Simulation summary

formula, space group, system, functional, remark, directional harmonic mean hole mass ⟨1/mh*⟩⁻¹ [mₑ]
ordered Rb0.5K0.5AgTe, #164, -, TASK, -, 0.233
CaGe4O9, #5, -, HSE06, doubtful, 1.550
ordered Mg0.5Cd0.25Zn0.25S, #8, at 3 GPa, r²SCAN, -, 0.549
CIN, #129, -, HSE06+D3, doubtful, 1.834